Calculated properties

With r2SCAN+rVV10, we obtain for the reaction Si-O + HF → Si-F + H-O of one molecule with one Si-O bond in a-Si₄O₅N₂ (at one 1.65 Å bond picked for a low product, with the attacked Si bonded to 2 O and 2 N, and the leaving O to 2 Si at an angle of 91° to the bond, with the molecule beside it, before it reacts) (remark: a learned potential made the glass) a distance from the attacked Si to the leaving O of 1.65 Å, a distance from the attacked Si to the molecule's F of 3.59 Å, a distance from the molecule's F to the transferred H of 0.98 Å and a distance from the leaving O to the transferred H of 2.99 Å.
With r2SCAN+rVV10, we obtain for the reaction Si-O + NH3 → Si-NH2 + H-O of one molecule with one Si-O bond in amorphous organosilicate dielectric (SiCOH) averaging 0.67 methyl groups per silicon atom (simulated as Si₂₇C₁₈O₄₅H₅₄) (at one 1.63 Å bond picked as typical, with the attacked Si bonded to 3 O and 1 C, and the leaving O to 2 Si at an angle of 148° to the bond, with the molecule beside it, before it reacts) (remark: the glass is a bond-switching model) a distance from the attacked Si to the leaving O of 1.64 Å, a distance from the attacked Si to the molecule's N of 3.62 Å, a distance from the molecule's N to the transferred H of 1.02 Å and a distance from the leaving O to the transferred H of 4.20 Å.
With r2SCAN+rVV10, we obtain for the reaction Si-O + H2O → Si-OH + H-O of one molecule with one Si-O bond in a-Si₂N₂O (at one 1.61 Å bond picked as typical, with the attacked Si bonded to 3 O and 1 N, and the leaving O to 2 Si at an angle of 122° to the bond, with the molecule beside it, before it reacts) (remark: a learned potential made the glass) a distance from the attacked Si to the leaving O of 1.61 Å, a distance from the attacked Si to the molecule's O of 2.85 Å, a distance from the molecule's O to the transferred H of 0.98 Å and a distance from the leaving O to the transferred H of 2.87 Å.
With r2SCAN+rVV10, we obtain for the reaction Si-O + H2O → Si-OH + H-O of one molecule with one Si-O bond in amorphous silicon oxycarbide with 9% C and no H (modelled as Si42C10O64) (at one 1.61 Å bond picked as typical, with the attacked Si bonded to 4 O, and the leaving O to 2 Si at an angle of 129° to the bond, with the molecule beside it, before it reacts) (remark: the glass is a bond-switching model) a distance from the attacked Si to the leaving O of 1.62 Å, a distance from the attacked Si to the molecule's O of 6.51 Å, a distance from the molecule's O to the transferred H of 0.97 Å and a distance from the leaving O to the transferred H of 5.75 Å.
Calculations on the reaction Si-O + H2O → Si-OH + H-O of one molecule with one Si-O bond in borosilicate glass (Si₃₀B₈O₇₂ model, Si:B = 15:4) (at one 1.62 Å bond picked as typical, with the attacked Si bonded to 4 O, and the leaving O to 2 Si at an angle of 136° to the bond, in the product) with r2SCAN+rVV10 (remark: the glass is a bond-switching model) yield a distance from the attacked Si to the leaving O of 2.61 Å, a distance from the attacked Si to the molecule's O of 1.63 Å, a distance from the molecule's O to the transferred H of 3.41 Å and a distance from the leaving O to the transferred H of 0.96 Å.
Calculations on the reaction Si-O + NH3 → Si-NH2 + H-O of one molecule with one Si-O bond in glassy phosphosilicate network of composition Si₃₂P₄O₇₄ with 0.125 P atoms per Si (at one 1.62 Å bond picked as typical, with the attacked Si bonded to 4 O, and the leaving O to 2 Si at an angle of 131° to the bond, with the molecule beside it, before it reacts) with r2SCAN+rVV10 (remark: the glass is a bond-switching model) yield a distance from the attacked Si to the leaving O of 1.61 Å, a distance from the attacked Si to the molecule's N of 3.69 Å, a distance from the molecule's N to the transferred H of 1.02 Å and a distance from the leaving O to the transferred H of 2.90 Å.
With r2SCAN+rVV10, we obtain for the reaction Si-O + H2O → Si-OH + H-O of one molecule with one Si-O bond in a-HfSiO₄ (at one 1.62 Å bond picked as typical, with the attacked Si bonded to 4 O, and the leaving O to 2 Si at an angle of 133° to the bond, in the product) (remark: a learned potential made the glass; other bonds change too) a distance from the attacked Si to the leaving O of 3.21 Å, a distance from the attacked Si to the molecule's O of 1.64 Å, a distance from the molecule's O to the transferred H of 1.78 Å and a distance from the leaving O to the transferred H of 0.98 Å.
With r2SCAN+rVV10, we obtain for the reaction Si-O + NH3 → Si-NH2 + H-O of one molecule with one Si-O bond in BPSG with an atomic ratio B:P:Si = 3:2:14 (modeled as Si₂₈B₆P₄O₇₅) (at one 1.66 Å bond picked for a low transition state, with the attacked Si bonded to 4 O, and the leaving O to 1 P and 1 Si at an angle of 123° to the bond, with the molecule beside it, before it reacts) (remark: the glass is a bond-switching model; other bonds change too) a distance from the attacked Si to the leaving O of 1.90 Å, a distance from the attacked Si to the molecule's N of 1.90 Å, a distance from the molecule's N to the transferred H of 1.03 Å and a distance from the leaving O to the transferred H of 2.44 Å.
Calculations on the reaction Si-O + H2O → Si-OH + H-O of one molecule with one Si-O bond in a-La₂Si₂O₇ (at one 1.59 Å bond picked as typical, with the attacked Si bonded to 4 O, and the leaving O to 1 Si and 2 La at angles of 95° and 119° to the bond, in the product) with r2SCAN+rVV10 (remark: a learned potential made the glass; other bonds change too; the attacked bond doesn't fully break) yield a distance from the attacked Si to the leaving O of 1.70 Å, a distance from the attacked Si to the molecule's O of 1.78 Å, a distance from the molecule's O to the transferred H of 2.78 Å and a distance from the leaving O to the transferred H of 0.99 Å.
Calculations on the reaction Si-O + H2 → Si-H + H-O of one molecule with one Si-O bond in organosilicate glass (SiCOH) with CH3/Si = 1/3 (Si₃₀C₁₀O₅₅H₃₀ model) (at one 1.61 Å bond picked as typical, with the attacked Si bonded to 4 O, and the leaving O to 2 Si at an angle of 142° to the bond, in the product) with r2SCAN+rVV10 (remark: the glass is a bond-switching model) yield a distance from the attacked Si to the leaving O of 2.87 Å, a distance from the attacked Si to the molecule's attacking H of 1.46 Å, a distance from the molecule's attacking H to the transferred H of 3.06 Å and a distance from the leaving O to the transferred H of 0.96 Å.
With r2SCAN+rVV10, we obtain for the reaction Si-O + H2O → Si-OH + H-O of one molecule with one Si-O bond in amorphous Si₃₆F₈O₆₈ representing fluorosilicate glass (SiOF) with 7 at.% F (at one 1.62 Å bond picked for a low transition state, with the attacked Si bonded to 1 F and 3 O, and the leaving O to 2 Si at an angle of 135° to the bond, in the product) (remark: the glass is a bond-switching model) a distance from the attacked Si to the leaving O of 2.85 Å, a distance from the attacked Si to the molecule's O of 1.60 Å, a distance from the molecule's O to the transferred H of 3.50 Å and a distance from the leaving O to the transferred H of 0.97 Å.
With r2SCAN+rVV10, we obtain for the reaction Si-OH + NH3 → Si-NH2 + H2O of one molecule with one Si-OH bond in amorphous SiO₂ network averaging 1/6 OH group per Si atom (model stoichiometry Si₃₆O₇₅H₆) (at one 1.61 Å bond picked as typical, with the attacked Si bonded to 4 O, and the leaving O to 1 H and 1 Si at an angle of 125° to the bond, with the molecule beside it, before it reacts) (remark: the glass is a bond-switching model) a distance from the attacked Si to the leaving O of 1.66 Å, a distance from the attacked Si to the molecule's N of 2.09 Å, a distance from the molecule's N to the transferred H of 1.02 Å and a distance from the leaving O to the transferred H of 2.55 Å.